Computed values

| compound | symmetry | functional | longitudinal sound speed in the polycrystalline material [km/s] | isotropic aggregate VS [km/s] | Debye temperature from elastic constants [K] |
|---|---|---|---|---|---|
| L12 AgCu3 | Pm-3m | optB88-vdW | 4.285 | 2.029 | 283.1 |